{"compound": "MnTi2NbO8", "space_group": "Cmmm", "method": "r2SCAN+U", "mean electron effective mass [m_e]": 12.00}
{"compound": "tetragonal Fe4Co", "space_group": "I4/mmm, No. 139", "method": "DFT (r2SCAN)", "net magnetic moment [μB/atom]": 2.48}
{"compound": "monoclinic BaCeBeSe4", "space_group": "P2_1/m, No. 11", "method": "r2SCAN+rVV10", "volume [Å³/atom]": 25.8}
{"compound": "HfTi2Sn", "space_group": "P4/mmm", "method": "DFT (r2SCAN)", "absorption of a small sphere in water (400 to 700 nm) [μm²/μm³]": 15, "absorption of a small sphere in water (700 to 1350 nm) [μm²/μm³]": 5.1}
{"compound": "Na2AgPaCl8", "space_group": "P2/m", "method": "r2SCAN+rVV10", "mean Bader basin volume (Na) [Å³]": 9.6, "mean Bader basin volume (Ag) [Å³]": 22.3, "mean Bader basin volume (Pa) [Å³]": 17.6, "mean Bader basin volume (Cl) [Å³]": 33.3}
{"compound": "orthorhombic DyRu2SiC", "space_group": "Cmcm, No. 63", "method": "DFT (r2SCAN)", "absorption of a small sphere in water (400 to 700 nm) [μm²/μm³]": 14, "absorption of a small sphere in water (700 to 1350 nm) [μm²/μm³]": 6.8}
{"compound": "TlMnScTe3", "space_group": "Cmcm", "method": "r2SCAN+rVV10", "sizes of spin moments (with spin-orbit coupling, Mn) [μB]": 4.16}
{"compound": "monoclinic Pd3Pt2In", "space_group": "P2_1/m, No. 11", "method": "DFT (r2SCAN)", "permittivity at 633 nm (ε1)": -12, "permittivity at 633 nm (ε2)": 20}
{"compound": "CaAu4Al8Si", "space_group": "P4mm", "method": "DFT (r2SCAN)", "width of hyperbolic range [eV]": 0.00, "mean interband ε2 from 800 to 2500 nm": 38}
{"compound": "FeNiIr2", "space_group": "P4/mmm", "method": "DFT (r2SCAN)", "volume [Å³/atom]": 12.8}
{"compound": "tetragonal ytterbium(II) borohydride", "space_group": "P4_2/m, No. 84", "method": "r2SCAN shifted to the HSE06 gap + SOC", "refractive index at 589 nm (across c)": 1.90, "refractive index at 589 nm (along c)": 1.95}
{"compound": "monoclinic Sc2NiPdSb2", "space_group": "Pm, No. 6", "system": "Mössbauer hyperfine parameters of 121Sb", "method": "DFT (r2SCAN)", "mean isomer shift against InSb [mm/s]": 2.28}
{"compound": "SrIrGaSn", "space_group": "R3m", "method": "DFT (r2SCAN)", "reflectance (450 nm) [%]": 47, "reflectance (550 nm) [%]": 53, "reflectance (633 nm) [%]": 61, "reflectance (650 nm) [%]": 62}
{"compound": "KRaTaS4", "space_group": "P21/m", "method": "r2SCAN+rVV10", "mean Bader charge (K) [e]": 0.85, "mean Bader charge (Ra) [e]": 1.54, "mean Bader charge (Ta) [e]": 2.03, "mean Bader charge (S) [e]": -1.11}
{"compound": "La5PdIn4", "space_group": "P4/mmm", "method": "DFT (r2SCAN)", "mean Bader basin volume (La) [Å³]": 25.4, "mean Bader basin volume (Pd) [Å³]": 27.7, "mean Bader basin volume (In) [Å³]": 35.2}
{"compound": "orthorhombic Ca2IrPtAl4", "space_group": "Amm2, No. 38", "method": "DFT (r2SCAN)", "bulk modulus [GPa]": 64}